Computed values

[rev-vdW-DF2//r2SCAN+rVV10] SiH3(NMe2) adsorbed on bare Ge(111), with adatoms and rest atoms (2×2), intact molecule, surface coverage 0.60 nm^-2 (remark: the same calculation in r2SCAN+rVV10 missed its lab check): binding energy to the surface (negative if bound) = -0.57 eV